Calculated properties

compound  system  method  remark  adsorption energy (negative if bound) [eV]
WF6 adsorbed on amorphous SiO2 with 2.1 OSiMe3 and 2.1 OH per nm²  coverage 0.69 × 10¹⁴ cm⁻², molecular state  r2SCAN+rVV10  not checked against measurements; distant slab atoms move, so it may depend on the cell's size; one small patch, and a learned potential made the glass; the surface is metastable, as it has a lower form  -0.65